DFT results

compound; symmetry; case; theory; remark; energy of substitution [eV]
Te-I; -; As at a substitutional site (AsTe), site fraction 1/27; PBE; doubtful: it includes the strain energy of another functional's geometry; 0.2
pyrite-type SnO₂; -; Cr atom occupying a Sn lattice site (CrSn), site fraction 1/8; PBEsol; -; 0.5
GeP; -; Si substituting for P (site 1 of 3) in a sheet, 1 in 18; PBE+D3; doubtful: it includes the strain energy of another functional's geometry; 1.5
trigonal TiO₂; P3₁21; P atom occupying an O lattice site (PO), site fraction 1/18; PBEsol; doubtful: it includes the strain energy of another functional's geometry; 5.9
rhombohedral Ge₃Si₃N₈; R3; Al atom occupying a Ge lattice site (AlGe), site fraction 1/6; LDA; doubtful: it includes the strain energy of another functional's geometry; -1.6
orthorhombic MgAl₃; Cmmm; Si atom occupying an Al lattice site (SiAl) (next to 8 Al and 4 Mg), site fraction 1/24; PET-MAD-S 1.6 (machine-learned potential); -; 0.4
orthorhombic Li₂AgSb; Cmcm; Bi atom occupying a Sb lattice site (BiSb), site fraction 1/8; r2SCAN; doubtful: it includes the strain energy of another functional's geometry; 0.4
tetragonal CuO; P4₂/mmc; N atom occupying an O lattice site (NO), site fraction 1/16; LDA; -; 2.6